LaRhAl (Pnma, No. 62) was studied in r²SCAN, where its volume per atom equals 20.9 Å^3/atom.